Task: estimate the PBEsol result for Ti4GaSn (P-6m2) (ε_biax = -3% in the (11-20) plane).
Answer: average DOS within approximately ±0.2 eV of the Fermi level 0.955 states/eV per atom, strain energy 23.85 meV/atom and mean in-plane stress σ_∥ (positive = tensile) -8.400 GPa

Task: estimate the LAK result for GaAu2Sb (R-3m).
Answer: average DOS within approximately ±0.2 eV of the Fermi level 0.406 states/eV per atom and average Fermi velocity 11.54 10⁵ m/s

Q: What does PBEsol give for NaBi2TaO6 (R3) (ε_biax = -1.5% in the (10-10) plane)?
A: The calculated lowest direct bandgap is 3.157 eV.

Q: What does HSE06 give for NaO2F2 (C2/m)?
A: The mean atomic volume is 13.0 Å³ per atom.

Task: estimate the GW (G0W0 from HSE06) result for Mg2GeSiN4 (I-4).
Answer: calculated lowest direct bandgap 5.382 eV

Task: estimate the WC result for InAl2P2As (Imm2).
Answer: calculated bandgap 1.13 eV

Q: What does PBEsol give for LiLuS2 (I41/amd)?
A: The min. optical phonon freq. at Γ (imag. as negative) is 76.70 1/cm, the average high-frequency dielectric constant is 6.522 and the n_∞ (orientational average) is 2.554.

Q: What does HSE06 give for Sc3Co6CdIn2 (C2/m)?
A: The average DOS within approximately ±0.4 eV of the Fermi level is 0.303 states/eV per atom and the largest normal-mode wavenumber at the simulation cell's Brillouin-zone center is 265.0 1/cm.